DFT results

| Compound | Case | Functional | Interatomic distance between the newly bonded Si and Cl atoms in the product [angstrom] | Interatomic distance between the newly bonded O and H atoms in the product [angstrom] |
|---|---|---|---|---|
| α-cristobalite SiO2(101) with 4.9 Cl per nm² | etch step (*O)2SiCl2 + HCl(g) → (*O)SiCl3 + *OH (HCl breaking the Si-O back bond; once the site has reacted with 1 HCl), 1.63 nm² cell | r2SCAN+rVV10 | 2.05 | 0.97 |